With r2SCAN+U+rVV10, we obtain for CuMn3O8 (R-3m) a magnetic moment of 0.7 μB/atom.

With HSE06, we obtain for Ba3Sc2O5F2 (I4/mmm, #139) a calculated least direct gap of 5.71 eV and a calculated band gap with spin-orbit coupling of 5.47 eV.

With HSE06, we obtain for Cs4GeS4 (P42/nmc, #137) a calculated band gap of 3.6 eV.

With r2SCAN, we obtain for Ag5PTe2S4 (Amm2, #38) a formation energy of -0.1 eV/atom.